We ran TASK on H interstitial near the amorphous Al2O3/amorphous InGaZn4O7 interface (3.9 Å into the amorphous InGaZn4O7 from interface 2, bonded to 1 O at charge +1, bonded to 1 In + 1 Zn at charge -1) (remark: one site in one model; shallow levels aren't counted; includes a wider rearrangement of the stack; its depth differs with its charge) and found that its stable charge across the gap of amorphous InGaZn4O7 is 1 e.
We ran TASK on indium on the hafnium site near the interface of a-HfO2 on a-InGaZn4O7 (5.8 Å into the amorphous HfO2 from interface 1, at a site bonded to 7 O) (remark: one site in one model; shallow levels aren't counted) and found that its stable charge across the gap of amorphous InGaZn4O7 is -1 e.